Computed values

Q: What does HISS+SOC give for AuTlI2Br2 in C2/c (remark: doubtful: it includes the strain energy of another functional's geometry)?
A: The energy of mixing from AuTlBr4 and AuTlI4 in the C2/m structure is -1.233 meV/atom.